Simulation summary

Within HSE06 on r2SCAN geometries, heavily doped SiGe (F-43m) with 3.12% substitution of Si by Ga ([Ga] = 7.3×10²⁰ cm⁻³) (ordered alloy, periodic array of neutral dopants, at the undoped r2SCAN lattice, no spin-orbit coupling) (remark: this method missed its lab check) is found to have an optical effective mass (undoped host with as many holes in rigid bands) of 0.323 m_e and a unscreened plasma energy (undoped host with as many holes in rigid bands) of 1.77 eV.
Within HSE06 on r2SCAN geometries, heavily B-doped 4H-SiC (P6_3mc) with 2.78% substitution on the Si sublattice (1.3×10²¹ cm⁻³) (periodic array of neutral dopants, site beside 4 C (hexagonal), at the undoped r2SCAN lattice, site symmetry 3m, no spin-orbit coupling) (remark: this method missed its lab check; another form is close in energy, and other methods may prefer it) is found to have an optical effective mass (undoped host with as many holes in rigid bands) of 1.03 m_e and a unscreened plasma energy (undoped host with as many holes in rigid bands) of 1.34 eV.
4.5×10²⁰ cm⁻³ Te-doped SiC (polytype 3C, F-43m, C-site dopant fraction 0.926%) (periodic array of neutral dopants, at the undoped r2SCAN lattice, no spin-orbit coupling) was studied in LAK on r2SCAN geometries (remark: the same calculation in HSE06 missed its lab check), where its optical effective mass (undoped host with as many electrons in rigid bands) equals 0.358 m_e and its unscreened plasma energy (undoped host with as many electrons in rigid bands) equals 1.86 eV.
Within r2SCAN, B-doped Si (Fd-3m, 7.7×10²⁰ cm⁻³, 1.56 at.% substitutional B) (periodic array of neutral dopants, at the undoped r2SCAN lattice, no spin-orbit coupling) (remark: the same calculation in HSE06 missed its lab check) is found to have an optical effective mass (undoped host with as many holes in rigid bands) of 0.365 m_e and a unscreened plasma energy (undoped host with as many holes in rigid bands) of 1.71 eV.
Within HSE06 on r2SCAN geometries, heavily P-doped 4H-SiC (P6_3mc) with 2.78% substitution on the Si sublattice (1.3×10²¹ cm⁻³) (periodic array of neutral dopants, site beside 4 C (quasi-cubic), at the undoped r2SCAN lattice, site symmetry 3m, no spin-orbit coupling) (remark: this method missed its lab check; another form is close in energy, and other methods may prefer it) is found to have an optical effective mass (undoped host with as many electrons in rigid bands) of 0.433 m_e and a unscreened plasma energy (undoped host with as many electrons in rigid bands) of 2.07 eV.
SiGe (F-43m) with Sb on 6.25% of the Si sites (1.5×10²¹ cm⁻³) (ordered alloy, periodic array of neutral dopants, at the undoped r2SCAN lattice, no spin-orbit coupling) was studied in r2SCAN (remark: the same calculation in HSE06 missed its lab check), where its optical effective mass (undoped host with as many electrons in rigid bands) equals 0.393 m_e and its unscreened plasma energy (undoped host with as many electrons in rigid bands) equals 2.27 eV.
Within TASK on r2SCAN geometries, heavily doped SiGe (F-43m) with 3.7% substitution of Ge by Bi ([Bi] = 8.7×10²⁰ cm⁻³) (ordered alloy, periodic array of neutral dopants, at the undoped r2SCAN lattice, no spin-orbit coupling) (remark: the same calculation in HSE06 missed its lab check) is found to have an optical effective mass (undoped host with as many electrons in rigid bands) of 0.362 m_e and a unscreened plasma energy (undoped host with as many electrons in rigid bands) of 1.82 eV.
Within TASK on r2SCAN geometries, cubic SiC (3C, F-43m) with 3.12% of the silicon atoms replaced by aluminum (1.5×10²¹ cm⁻³) (periodic array of neutral dopants, at the undoped r2SCAN lattice, no spin-orbit coupling) (remark: the same calculation in HSE06 missed its lab check) is found to have an optical effective mass (undoped host with as many holes in rigid bands) of 0.675 m_e and a unscreened plasma energy (undoped host with as many holes in rigid bands) of 1.76 eV.
SiGe:Bi (F-43m, [Bi] = 1.5×10²¹ cm⁻³, 6.25% of the Ge sublattice) (ordered alloy, periodic array of neutral dopants, at the undoped r2SCAN lattice, no spin-orbit coupling) was studied in TASK on r2SCAN geometries (remark: the same calculation in HSE06 missed its lab check; the sampled k-points may miss some valleys), where its optical effective mass (undoped host with as many electrons in jellium) equals 0.380 m_e and its unscreened plasma energy (undoped host with as many electrons in jellium) equals 2.31 eV.
7.6×10²⁰ cm⁻³ P-doped SiC (polytype 3C, F-43m, Si-site dopant fraction 1.56%) (periodic array of neutral dopants, at the undoped r2SCAN lattice, no spin-orbit coupling) was studied in HSE06 on r2SCAN geometries (remark: this method missed its lab check), where its optical effective mass (undoped host with as many electrons in rigid bands) equals 0.335 m_e and its unscreened plasma energy (undoped host with as many electrons in rigid bands) equals 1.76 eV.
Within r2SCAN on r2SCAN+rVV10 geometries, 2H-MoTe2 (P63/mmc) with As on 2.08% of the Te sites (5.4×10²⁰ cm⁻³) (bulk layered crystal, periodic array of neutral dopants, at the undoped r2SCAN+rVV10 lattice, no spin-orbit coupling) (remark: the same calculation in HSE06 missed its lab check; the sampled k-points may miss some valleys) is found to have an optical effective mass (undoped host with as many holes in jellium) of 1.25 m_e and a unscreened plasma energy (undoped host with as many holes in jellium) of 0.772 eV.
Within TASK on r2SCAN geometries, Si3Ge (P-4m2) with P on 2.08% of the Si sites (7.5×10²⁰ cm⁻³) (ordered alloy, periodic array of neutral dopants, site beside 4 Si, at the undoped r2SCAN lattice, site symmetry -42m, no spin-orbit coupling) (remark: the same calculation in HSE06 missed its lab check; another form is close in energy, and other methods may prefer it) is found to have an optical effective mass (undoped host with as many electrons in rigid bands) of 0.433 m_e and a unscreened plasma energy (undoped host with as many electrons in rigid bands) of 1.55 eV.
Within LAK on r2SCAN geometries, heavily doped SiGe (F-43m) with 1.56% substitution of Si by Bi ([Bi] = 3.7×10²⁰ cm⁻³) (ordered alloy, periodic array of neutral dopants, at the undoped r2SCAN lattice, no spin-orbit coupling) (remark: the same calculation in HSE06 missed its lab check) is found to have an optical effective mass (undoped host with as many electrons in rigid bands) of 0.338 m_e and a unscreened plasma energy (undoped host with as many electrons in rigid bands) of 1.22 eV.
2H-MoSe2 (P63/mmc) with Nb on 12.5% of the Mo sites (2.0×10²¹ cm⁻³) (bulk layered crystal, periodic array of neutral dopants, at the undoped r2SCAN+rVV10 lattice, no spin-orbit coupling) was studied in r2SCAN on r2SCAN+rVV10 geometries (remark: the same calculation in HSE06 missed its lab check), where its optical effective mass (undoped host with as many holes in rigid bands) equals 1.05 m_e and its unscreened plasma energy (undoped host with as many holes in rigid bands) equals 1.63 eV.
2H-phase WS2 (P63/mmc) with 2.08% N-for-S substitution (dopant concentration 7.7×10²⁰ cm⁻³) (bulk layered crystal, periodic array of neutral dopants, at the undoped r2SCAN+rVV10 lattice, no spin-orbit coupling) was studied in r2SCAN on r2SCAN+rVV10 geometries (remark: the same calculation in HSE06 missed its lab check), where its optical effective mass (undoped host with as many holes in rigid bands) equals 0.791 m_e and its unscreened plasma energy (undoped host with as many holes in rigid bands) equals 1.16 eV.
SiGe (F-43m) with P on 1.56% of the Ge sites (3.7×10²⁰ cm⁻³) (ordered alloy, periodic array of neutral dopants, at the undoped r2SCAN lattice, no spin-orbit coupling) was studied in LAK on r2SCAN geometries (remark: the same calculation in HSE06 missed its lab check), where its optical effective mass (undoped host with as many electrons in rigid bands) equals 0.338 m_e and its unscreened plasma energy (undoped host with as many electrons in rigid bands) equals 1.22 eV.
Bi-doped Si (Fd-3m, 9.2×10²⁰ cm⁻³, 1.85 at.% substitutional Bi) (periodic array of neutral dopants, at the undoped r2SCAN lattice, no spin-orbit coupling) was studied in r2SCAN (remark: the same calculation in HSE06 missed its lab check), where its optical effective mass (undoped host with as many electrons in rigid bands) equals 0.363 m_e and its unscreened plasma energy (undoped host with as many electrons in rigid bands) equals 1.87 eV.
2H-MoS2 (P63/mmc) with 12.5% of the Mo atoms replaced by Ta (2.3×10²¹ cm⁻³) (bulk layered crystal, periodic array of neutral dopants, at the undoped r2SCAN+rVV10 lattice, no spin-orbit coupling) was studied in TASK on r2SCAN+rVV10 geometries (remark: the same calculation in HSE06 missed its lab check), where its optical effective mass (undoped host with as many holes in rigid bands) equals 0.937 m_e and its unscreened plasma energy (undoped host with as many holes in rigid bands) equals 1.84 eV.
heavily doped SiGe (F-43m) with 1.56% substitution of Si by B ([B] = 3.7×10²⁰ cm⁻³) (ordered alloy, periodic array of neutral dopants, at the undoped r2SCAN lattice, no spin-orbit coupling) was studied in TASK on r2SCAN geometries (remark: the same calculation in HSE06 missed its lab check), where its optical effective mass (undoped host with as many holes in rigid bands) equals 0.273 m_e and its unscreened plasma energy (undoped host with as many holes in rigid bands) equals 1.36 eV.
Within HSE06 on r2SCAN geometries, heavily N-doped 4H-SiC (P6_3mc) with 2.08% substitution on the C sublattice (1.0×10²¹ cm⁻³) (periodic array of neutral dopants, site beside 4 Si (quasi-cubic), at the undoped r2SCAN lattice, site symmetry 3m, no spin-orbit coupling) (remark: this method missed its lab check; another form is close in energy, and other methods may prefer it) is found to have an optical effective mass (undoped host with as many electrons in rigid bands) of 0.421 m_e and a unscreened plasma energy (undoped host with as many electrons in rigid bands) of 1.82 eV.
2H-phase WS2 (P63/mmc) with 1.56% As-for-S substitution (dopant concentration 5.7×10²⁰ cm⁻³) (bulk layered crystal, periodic array of neutral dopants, at the undoped r2SCAN+rVV10 lattice, no spin-orbit coupling) was studied in HSE06 on r2SCAN+rVV10 geometries (remark: this method missed its lab check), where its optical effective mass (undoped host with as many holes in rigid bands) equals 0.715 m_e and its unscreened plasma energy (undoped host with as many holes in rigid bands) equals 1.05 eV.
Within HSE06 on r2SCAN+rVV10 geometries, 2H-WSe2 (P63/mmc) with 6.25% of the Se atoms replaced by P (2.0×10²¹ cm⁻³) (bulk layered crystal, periodic array of neutral dopants, at the undoped r2SCAN+rVV10 lattice, no spin-orbit coupling) (remark: this method missed its lab check) is found to have an optical effective mass (undoped host with as many holes in rigid bands) of 0.838 m_e and a unscreened plasma energy (undoped host with as many holes in rigid bands) of 1.82 eV.
Within TASK on r2SCAN geometries, SiGe (F-43m) with In on 3.12% of the Ge sites (7.3×10²⁰ cm⁻³) (ordered alloy, periodic array of neutral dopants, at the undoped r2SCAN lattice, no spin-orbit coupling) (remark: the same calculation in HSE06 missed its lab check) is found to have an optical effective mass (undoped host with as many holes in rigid bands) of 0.293 m_e and a unscreened plasma energy (undoped host with as many holes in rigid bands) of 1.86 eV.
Within HSE06 on r2SCAN geometries, 7.6×10²⁰ cm⁻³ N-doped SiC (polytype 3C, F-43m, C-site dopant fraction 1.56%) (periodic array of neutral dopants, at the undoped r2SCAN lattice, no spin-orbit coupling) (remark: this method missed its lab check) is found to have an optical effective mass (undoped host with as many electrons in rigid bands) of 0.335 m_e and a unscreened plasma energy (undoped host with as many electrons in rigid bands) of 1.76 eV.
4.5×10²⁰ cm⁻³ Ga-doped SiC (polytype 3C, F-43m, Si-site dopant fraction 0.926%) (periodic array of neutral dopants, at the undoped r2SCAN lattice, no spin-orbit coupling) was studied in r2SCAN (remark: the same calculation in HSE06 missed its lab check), where its optical effective mass (undoped host with as many holes in rigid bands) equals 0.682 m_e and its unscreened plasma energy (undoped host with as many holes in rigid bands) equals 0.951 eV.
Within TASK on r2SCAN geometries, Al-doped Si (Fd-3m, 9.2×10²⁰ cm⁻³, 1.85 at.% substitutional Al) (periodic array of neutral dopants, at the undoped r2SCAN lattice, no spin-orbit coupling) (remark: the same calculation in HSE06 missed its lab check) is found to have an optical effective mass (undoped host with as many holes in rigid bands) of 0.338 m_e and a unscreened plasma energy (undoped host with as many holes in rigid bands) of 1.93 eV.
2H-WS2 (P63/mmc) with 12.5% of the W atoms replaced by Nb (2.3×10²¹ cm⁻³) (bulk layered crystal, periodic array of neutral dopants, at the undoped r2SCAN+rVV10 lattice, no spin-orbit coupling) was studied in r2SCAN on r2SCAN+rVV10 geometries (remark: the same calculation in HSE06 missed its lab check), where its optical effective mass (undoped host with as many holes in rigid bands) equals 0.852 m_e and its unscreened plasma energy (undoped host with as many holes in rigid bands) equals 1.93 eV.
Within HSE06 on r2SCAN+rVV10 geometries, 2H-phase WS2 (P63/mmc) with 4.17% Nb-for-W substitution (dopant concentration 7.7×10²⁰ cm⁻³) (bulk layered crystal, periodic array of neutral dopants, at the undoped r2SCAN+rVV10 lattice, no spin-orbit coupling) (remark: this method missed its lab check) is found to have an optical effective mass (undoped host with as many holes in rigid bands) of 0.740 m_e and a unscreened plasma energy (undoped host with as many holes in rigid bands) of 1.19 eV.
Within LAK on r2SCAN+rVV10 geometries, 2H-phase WS2 (P63/mmc) with 1.56% N-for-S substitution (dopant concentration 5.7×10²⁰ cm⁻³) (bulk layered crystal, periodic array of neutral dopants, at the undoped r2SCAN+rVV10 lattice, no spin-orbit coupling) (remark: the same calculation in HSE06 missed its lab check) is found to have an optical effective mass (undoped host with as many holes in rigid bands) of 0.744 m_e and a unscreened plasma energy (undoped host with as many holes in rigid bands) of 1.03 eV.
Si:Sb (Fd-3m, 3.12 at.% substitutional, N_Sb = 1.5×10²¹ cm⁻³) (periodic array of neutral dopants, at the undoped r2SCAN lattice, no spin-orbit coupling) was studied in HSE06 on r2SCAN geometries (remark: this method missed its lab check), where its optical effective mass (undoped host with as many electrons in rigid bands) equals 0.359 m_e and its unscreened plasma energy (undoped host with as many electrons in rigid bands) equals 2.44 eV.
Si3Ge:Bi (P-4m2, [Bi] = 7.5×10²⁰ cm⁻³, 6.25% of Ge sites) (ordered alloy, periodic array of neutral dopants, at the undoped r2SCAN lattice, no spin-orbit coupling) was studied in TASK on r2SCAN geometries (remark: the same calculation in HSE06 missed its lab check; the sampled k-points may miss some valleys), where its optical effective mass (undoped host with as many electrons in jellium) equals 0.432 m_e and its unscreened plasma energy (undoped host with as many electrons in jellium) equals 1.55 eV.
As-doped 4H-SiC (P6₃mc, 1.56% of C sites substituted, 7.6×10²⁰ cm⁻³) (periodic array of neutral dopants, site beside 4 Si (hexagonal), at the undoped r2SCAN lattice, site symmetry 3m, no spin-orbit coupling) was studied in HSE06 on r2SCAN geometries (remark: this method missed its lab check; another form is close in energy, and other methods may prefer it), where its optical effective mass (undoped host with as many electrons in rigid bands) equals 0.412 m_e and its unscreened plasma energy (undoped host with as many electrons in rigid bands) equals 1.59 eV.